DFT results

DFT-r2SCAN predicts that PbZnGeSe4 (I-4) (on the lattice of PbZnSiSe4) has an average nearest-neighbor distance ⟨d_NN⟩ of 2.466 Å and an avg. NN distance at the Ge site (4 neighbors) of 2.370 Å. PET-OMat-S (machine-learned potential) predicts that Cu3MgO4 (P3m1, No. 156) has a modulus of rigidity (Hill average) of 27.04 GPa, an E_VRH of 75.88 GPa, a second-order elastic constant C11 of 170.8 GPa, a second-order elastic constant C12 of 115.8 GPa, a second-order elastic constant C13 of 102.8 GPa and a second-order elastic constant C33 of 192.6 GPa. revPBE predicts that Sn2Sr3Ba3S2 (P-4m2, No. 115) has a formation energy of -1.1 eV atom⁻¹. rev-vdW-DF2 gives SnO (F-43m, No. 216) a ΔE relative to Cmc21 of 361.6 meV per atom. DFT-PBEsol gives In5P2As2Sb (Imm2, No. 44) (remark: doubtful) a modulus of rigidity (Hill average) of 25.64 GPa, an E_VRH of 66.79 GPa, a Hill-averaged Poisson ratio of 0.303, a hardness (Vickers, empirical estimate) of 3.871 GPa, a longitudinal acoustic velocity (polycrystalline average) of 4.118 km s⁻¹ and a polycrystalline transverse sound velocity of 2.191 km s⁻¹. r2SCAN+D3(BJ) predicts that PtSTe (P3m1, No. 156) (at 1.5 GPa) has a volume strain ε_V of -2.619 %. PET-MAD-S 1.6+D3(BJ) (machine-learned potential) gives Cd3S2Se (P3m1, No. 156) (-3% biaxial strain in the (0001) plane, other dimensions held) an E_strained − E_unstrained of 19.76 meV per atom and a mean in-plane stress (negative in compression) of -4.320 GPa. DFT-PBE gives Nb2O5 (Pmmn, No. 59) a formation energy of -2.7 eV atom⁻¹. Measurements on Nb2O5 (phase not stated) find a formation enthalpy of -1900 kJ/mol (298 K).